First-principles data

[PBEsol on r2SCAN+rVV10 geometries] 8-formula-unit perovskite BaZrO3 cell containing 1 Sc and 1 Ta in place of Zr atoms, zero-stress geometry in P4/mmm, lowest-energy atomic arrangement found, axes chosen so that apc ≤ bpc ≤ cpc (remark: not checked against measurements; its symmetry isn't settled): mean Ta Born charge Z* parallel to a = 7.20 e, average Ta Born charge Z* parallel to b = 7.20 e, site-averaged BEC of Ta along c = 6.85 e, mean Sc Born charge Z* parallel to a = 4.78 e, average Sc Born charge Z* parallel to b = 4.78 e, site-averaged BEC of Sc along c = 4.49 e
[harmonic transition-state theory on rev-vdW-DF2] cyclo[C(CH3)CH2CH2CH2CH]* + * → cyclo[C(CH3)CH2CH2CHCH]* + H* on Si-terminated ZrSi2(021), Miller indices referred to axes with c < a < b (remark: this method missed its lab check on barriers): lg(k_fwd/s⁻¹) at 200 °C = 4.4, lg(k_fwd/s⁻¹) at 300 °C = 5.9, lg(k_fwd/s⁻¹) at 400 °C = 7.0, log10 of the backward rate constant in site⁻¹ s⁻¹ at 300 °C and unit coverages = 2.8, log10 of the reactive uptake coefficient per gas-surface collision at T = 300 °C = -3.1
[PBEsol on HSE06 geometries] HfO2/Si(001), O vacancy (charge +2; 3.2 Å into the amorphous HfO2 from the interface; nearest its centre are Hf at 2.3 Å, Hf at 2.4 Å and O at 2.5 Å) in a stack (remark: atoms' shifts narrowly missed their lab check; one small model of the interface): defect-induced O 1s core-level binding energy shift (initial-state approximation, single atom at 2.8 Å from the defect centre, 2nd highest in value of 3 groups there) = 0.59 eV, defect-induced O 1s core-level binding energy shift (initial-state approximation, single atom at 2.8 Å from the defect centre, highest-valued of 3 groups there) = 0.76 eV, initial-state O 1s BE with the defect minus that without it, for one atom 2.9 Å from the defect center = 0.62 eV, initial-state O 1s BE with the defect minus that without it, for one atom 3.0 Å from the defect center = 0.58 eV, initial-state O 1s BE with the defect minus that without it, for one atom 3.1 Å from the defect center = 0.38 eV, defect-induced initial-state O 1s binding-energy shift for one atom 3.2 Å from the defect center (lower-valued of 2 site types at that distance) = 0.46 eV
[collision-limit rate theory on CCSD(T)//ωB97X-D3(BJ)] the gas-phase protolysis ScBr3 + (CH3)2NNH2 → Sc(CH3N(CH3)NH)Br2 + HBr (remark: the same calculation in ωB97M-V missed its lab check on rates; no saddle was found, and the real rate may be far lower; the pair may be trapped as a complex): log10 of an upper bound on the high-pressure-limit rate coefficient in cm³ molecule⁻¹ s⁻¹ at 100 °C = -10.6, log10 of an upper bound on the high-pressure-limit rate coefficient in cm³ molecule⁻¹ s⁻¹ at 200 °C = -10.6, log10 of an upper bound on the high-pressure-limit rate coefficient in cm³ molecule⁻¹ s⁻¹ at 300 °C = -10.5, log10 of an upper bound on the high-pressure-limit rate coefficient in cm³ molecule⁻¹ s⁻¹ at 400 °C = -10.5
[rev-vdW-DF2//r2SCAN+rVV10] β-Si3N4(0001) with 6.0 × 10¹⁴ NH2/cm² and 6.0 × 10¹⁴ NH/cm², etch step (*N)2(*NH)Si(SH) + HCl(g) → (*N)2(*NH)SiCl + H2S(g) (HCl replacing SH), cell area 1.50 nm² (remark: r2SCAN+rVV10 missed its lab check on barriers; a higher saddle may lie on the way; a lower path may exist; the saddle may be that of another motion): ETS (relative to separated reactants) = 1.15 eV, reverse activation energy relative to the adsorbed products = 1.74 eV
[RPBE on rescaled r2SCAN geometries] NbSi2 (P6_222), B_i center, B2H6/H2 atmosphere at 1 bar per gas, in the absence of compound formation (remark: not checked against measurements; beyond the dilute limit, so only a formal value): log10 of the equilibrium concentration of dissolved B in atoms per host atom at 800 °C = 0.3
[HSE06] Si3N4 on the polar faces of GaN, Ga atom (bonded to 4 N at 1.94 to 1.97 Å; 3.6 Å from the defect's centre; 4.0 Å into the GaN from the interface at the N face (000-1) of GaN) at interstitial H (charge +1; 5.2 Å into the GaN from the interface at the N face (000-1) of GaN) in a stack (remark: one small model of the interface): q_IAO(Ga) in the ground state = 0.85 e
[LDA] Pca2₁ Hf0.5Zr0.5O2 with 12.5% Pr on cation sites, compensated by vacancies on 3.12% of O sites, fully relaxed, one Hf14Zr14Pr4O62 special quasirandom structure (SQS), single-domain, x_1 along the long axis and x_3 along P, with P referenced to fluorite (remark: not checked against measurements): piezoelectric stress coefficient e33 = -1.27 C/m2, piezoelectric stress coefficient e31 = -0.20 C/m2, piezoelectric stress coefficient e32 = -1.12 C/m2, piezoelectric stress coefficient e15 = 0.22 C/m2, piezoelectric stress coefficient e24 = 0.85 C/m2
[r2SCAN] substitutional B on the Ta site in amorphous Ta40W35Si25, mean value over the sites sampled (remark: not checked against measurements; a learned potential made the glass; only 1 site gave a value; sites were chosen for an easy hop of the host's atom): vacancy-mediated migration barrier into an adjacent Ta vacancy = 0.75 eV
[r2SCAN] amorphous In-Ga-Zn oxide (In:Ga:Zn = 10:1:1), O atom (bonded to 4 In; 3.50 Å from the defect) at an O vacancy (charge +2; the missing O was bonded to 3 In and 1 Zn; nearest metals In at 2.0 Å, Zn at 2.2 Å, In at 2.2 Å, In at 2.9 Å and Zn at 3.1 Å) (remark: not checked against measurements; a learned potential made the glass; includes a lasting rearrangement of the glass; without the cell's charged background, about 0.2 eV higher per unit of positive charge; with the core hole its sign may differ): O 1s binding energy shift in the initial-state approximation, relative to the O mean in the pristine film = 0.30 eV, O 1s BE shift (initial state only, same atom, defective minus pristine) = 0.10 eV
[PBEsol] (101)-oriented alpha-cristobalite SiO2 with 4.9 Q3 Si-OH surface sites per nm², band of the symmetric Mo-Cl stretch of Cl bonded to Mo (one mode per cell) at the reacting site before the step O-MoCl4* + N2H4 → O-MoCl3(NHNH2)* + HCl (earlier: MoCl5 binds at O-H and loses Cl as HCl), 1.6 nm² surface cell: average bond length for the stretching mode = 2.244 Å
[HSE06] O vacancy near the interface of orthorhombic Hf0.5Zr0.5O2(100) on amorphous Al2O3, 0.8 Å into the orthorhombic Hf0.5Zr0.5O2 from interface 1, at a site bonded to 1 Al + 1 Hf + 1 Zr (remark: one site in one model; this method missed its lab check): (+1/0) charge transition level above the a-Al2O3 VBM = 4.32 eV, CTL (+1/0) depth below the a-Al2O3 CBM = 1.12 eV